{"formula": "RuGe", "sg": "Pnma, #62", "xc": "AM05", "remark": "doubtful: it includes the strain energy of another functional's geometry", "energy of formation [eV per atom]": -0.2}
{"formula": "AuAg4", "sg": "Immm, #71", "xc": "r²SCAN+rVV10", "energy of formation [eV per atom]": 0.0}
{"formula": "1T-TiS2", "sg": "P-3m1, #164", "xc": "rev-vdW-DF2", "energy of formation [eV per atom]": -1.5, "expt.": "formation enthalpy = -407.1 kJ/mol (hexagonal, 298 K)"}
{"formula": "CsMnFeCl6", "sg": "P312", "xc": "HSE06 hybrid DFT", "remark": "not the ground state", "energy of formation [eV per atom]": -1.5}
{"formula": "La3ZrIr2Rh2", "sg": "P4mm", "xc": "optPBE-vdW", "remark": "doubtful: it includes the strain energy of another functional's geometry", "energy of formation [eV per atom]": -0.7}
{"formula": "CaHfN2", "sg": "I4_1/amd, #141", "xc": "DFT (PBEsol)", "energy of formation [eV per atom]": -1.6}
{"formula": "Li4NI", "sg": "P4/nmm, #129", "xc": "PET-OMAD-S+D3(BJ) (machine-learned potential)", "energy of formation [eV per atom]": -0.5}
{"formula": "Rb2CdGeSe4", "sg": "I-4, #82", "xc": "HSE06 hybrid DFT", "energy of formation [eV per atom]": -0.9}
{"formula": "PbMgSe2", "sg": "C2/m, #12", "xc": "PET-MAD-S 1.6 (machine-learned potential)", "energy of formation [eV per atom]": -1.0}
{"formula": "SrAu2Se2", "sg": "C2/c", "xc": "HSE06 hybrid DFT", "remark": "doubtful: it includes the strain energy of another functional's geometry", "energy of formation [eV per atom]": -0.8}
{"formula": "BaCu2As2", "sg": "P4/nmm, #129", "xc": "r²SCAN-L", "remark": "doubtful: it includes the strain energy of another functional's geometry", "energy of formation [eV per atom]": -0.6}
{"formula": "NaICl2", "sg": "P63/mmc", "xc": "SOGGA11", "energy of formation [eV per atom]": -0.9}
{"formula": "SnGe2SeTe2", "sg": "P-3m1, #164", "xc": "r2SCAN meta-GGA", "energy of formation [eV per atom]": -0.1}
{"formula": "Hf3Ru2Ni", "sg": "I4/mmm, #139", "case": "I4/mmm configuration, 67% heteroatomic pairs", "xc": "MS0", "remark": "doubtful: it includes the strain energy of another functional's geometry", "energy of formation [eV per atom]": -0.7}
{"formula": "NaInSe2", "sg": "I-42d", "xc": "HSE06 hybrid DFT", "energy of formation [eV per atom]": -1.0}
{"formula": "Sc4PdCu2Ga", "sg": "R-3m", "xc": "r2SCAN meta-GGA", "energy of formation [eV per atom]": -0.6}
{"formula": "YTaGe", "sg": "P4/nmm, #129", "xc": "GAM", "energy of formation [eV per atom]": -0.4}
{"formula": "Ag3ZrF7", "sg": "R3m, #160", "xc": "DFT-LDA", "remark": "doubtful: it includes the strain energy of another functional's geometry", "energy of formation [eV per atom]": -2.3}
{"formula": "Zn4TaNbO9", "sg": "P3c1", "xc": "DFT (PBEsol)", "energy of formation [eV per atom]": -2.1}
{"formula": "AgIn5", "sg": "Cmmm, #65", "xc": "r2SCAN meta-GGA", "energy of formation [eV per atom]": 0.0}
{"formula": "SnPtNi6", "sg": "P4/mmm", "xc": "r2SCAN meta-GGA", "energy of formation [eV per atom]": -0.1}
{"formula": "AgNiI4", "sg": "C2, #5", "xc": "DFT (PBEsol)", "energy of formation [eV per atom]": -0.2}
{"formula": "NbWS3Se", "sg": "P3m1, #156", "xc": "HSE06+D3(BJ)", "energy of formation [eV per atom]": -1.0}
{"formula": "Ba2SrInO", "sg": "P4/mmm", "xc": "DFT-LDA", "energy of formation [eV per atom]": -1.6}
{"formula": "Ba2SrCdTe4", "sg": "Imma, #74", "case": "Imma configuration, 46% heteroatomic pairs", "xc": "DFT (PBEsol)", "energy of formation [eV per atom]": -1.3}
{"formula": "RuNiAl2", "sg": "P4/mmm, #123", "xc": "r²SCAN+rVV10", "energy of formation [eV per atom]": -0.7}
{"formula": "YGe", "sg": "P6_3/mmc, #194", "case": "starting from the wurtzite structure", "xc": "HSE06 hybrid DFT", "remark": "doubtful: it includes the strain energy of another functional's geometry", "energy of formation [eV per atom]": -0.3}
{"formula": "GaAl3N2P2", "sg": "P3m1", "xc": "SCAN", "remark": "doubtful: it includes the strain energy of another functional's geometry", "energy of formation [eV per atom]": -0.6}
{"formula": "In2Au2Sn3", "sg": "I4/mmm, #139", "xc": "PET-OMat-S (machine-learned potential)", "energy of formation [eV per atom]": -0.1}
{"formula": "TaCoSi", "sg": "Cmcm, #63", "xc": "PET-OMat-S (machine-learned potential)", "energy of formation [eV per atom]": -0.6}
{"formula": "BaInGaO4", "sg": "Imma", "xc": "SevenNet-l3i5 (machine-learned potential)", "energy of formation [eV per atom]": -1.8}
{"formula": "PbCd4Se5", "sg": "I4/mmm, #139", "xc": "PET-MAD-S 1.6 (machine-learned potential)", "energy of formation [eV per atom]": -0.6}